Calculated properties

We ran Boltzmann equation in PBEsol on yttrium molybdate (Y2Mo3O12) in C2/c, #15 (temperature: 300) and found that its PBEsol-BTE average phonon linewidth normalized by frequency at 300 K is 3.49 % and its relative contribution of phonon coherences to the lattice thermal conductivity at 300 K (BTE, PBEsol) is 31.84 %.

When ordered Hg0.5Zn0.5Se in Pna21, #33 (temperature: 300) is calculated with Boltzmann equation in PBEsol, the PBEsol-BTE average phonon linewidth normalized by frequency at 300 K is 4.20 % and the relative contribution of phonon coherences to the lattice thermal conductivity at 300 K (BTE, PBEsol) is 7.00 %.

When Mg4NiO5 (magnesium nickel oxide) in R-3m, #166 (temperature: 300) is calculated with Boltzmann equation in PBEsol, the PBEsol-BTE average phonon linewidth normalized by frequency at 300 K is 0.90 % and the relative contribution of phonon coherences to the lattice thermal conductivity at 300 K (BTE, PBEsol) is 3.00 %.